DFT results

Calculations on the initial uptake of (tert-butyl)phosphine with no inhibitor on Si0.5Ge0.5(100)-(2×1), with one Cl on each dimer atom versus amorphous SiO2 with 4.1 OH per nm² (precursor at 10 Pa) with transition-state theory on r²SCAN+rVV10 (no better than guessing on published processes) (remark: this method missed its lab check on sticking probabilities; first steps on ideal surfaces, not a film's selectivity; one patch of a glass that a learned potential made; the limits are for a further step that takes 1 s or no time; the slab has a lower form; this approach missed its lab check on selectivity; uptake on Cl-terminated SiGe may be too low; uptake on SiO2 may be too low) yield a common logarithm of the uptake rate on Cl-terminated SiGe normalized to that on SiO₂ (lower limit, 400 °C) of 10.6, a common logarithm of the uptake rate on Cl-terminated SiGe normalized to that on SiO₂ (lower limit, 500 °C) of 9.4, a common logarithm of the uptake rate on Cl-terminated SiGe normalized to that on SiO₂ (lower limit, 600 °C) of 8.5, an upper bound on the base-10 logarithm of the ratio of the uptake rate on chlorine-passivated SiGe to that on SiO₂ at 400 °C of 12.6, an upper bound on the base-10 logarithm of the ratio of the uptake rate on chlorine-passivated SiGe to that on SiO₂ at 500 °C of 11.1 and an upper bound on the base-10 logarithm of the ratio of the uptake rate on chlorine-passivated SiGe to that on SiO₂ at 600 °C of 10.0.